We ran HSE on SnRbK3GeAs4 [P1, no. 1] and found that its mean distance from Sn to its 4 nearest neighbours is 2.622 Å. When Si6CSn4Ge [P1] is calculated with r²SCAN, the mean distance from Sn to its 4 nearest neighbours is 2.590 Å.